Calculated properties

Compound & Symmetry & lab value & Functional & Remark & Energy of formation [eV per atom] \\
\hline
RbPbGeO$_{3}$F & P$\bar{6}$m2, #187 & - & SevenNet-l3i5 (machine-learned potential) & - & -1.6 \\
B2 YPd & - & YPd (phase not stated): formation enthalpy = -190 kJ/mol (298 K, high temperature calorimetry) & PET-MAD-S 1.6 (machine-learned potential) & - & -0.9 \\
Pb$_{2}$LaTaO$_{6}$ & R$\bar{3}$, #148 & - & MS2 & doubtful: it includes the strain energy of another functional's geometry & -2.3 \\
CrCo5Cu2 & I4/mmm & - & MACE-MPA-0 (machine-learned potential) & - & 0.1 \\
Hf$_{5}$S$_{4}$ & I4/m, #87 & - & PET-OMat-S (machine-learned potential) & - & -1.1 \\
CdHg$_{3}$STe$_{3}$ & Amm2, #38 & - & HSE06 hybrid DFT & - & -0.3 \\
Cs$_{5}$AuO$_{2}$Te & P4/mmm, #123 & - & DFT-LDA & doubtful: it includes the strain energy of another functional's geometry & -1.1 \\
NiCu$_{5}$Sn$_{2}$ & Pmm2, #25 & - & r2SCAN meta-GGA & - & 0.0 \\
CuPbH$_{6}$ & R$\bar{3}$m, #166 & - & HSE06 hybrid DFT & doubtful: it includes the strain energy of another functional's geometry & 0.6 \\
Hf3Si3N8 & C2 & - & PET-MAD-S 1.6+D3(BJ) (machine-learned potential) & - & -1.5 \\
GeSi$_{7}$C$_{2}$ & Cm, #8 & - & rVV10 & doubtful: it includes the strain energy of another functional's geometry & 0.2 \\
Ga$_{2}$Al$_{2}$B$_{3}$N$_{7}$ & Imm2, #44 & - & SevenNet-0 (machine-learned potential) & - & -0.8 \\
Nb$_{8}$CuNi$_{3}$In$_{12}$ & R$\bar{3}$m, #166 & - & DFT (PBEsol) & - & 0.1 \\
YbRuIn$_{2}$ & Cmcm, #63 & - & rMS-RPBEl & doubtful: it includes the strain energy of another functional's geometry & -0.3 \\
YZn$_{2}$SbO$_{6}$ & R3, #146 & - & DFT (PBEsol) & - & -2.1 \\
SrZnGe$_{2}$O$_{6}$ & R$\bar{3}$, #148 & - & r2SCAN meta-GGA & - & -2.1 \\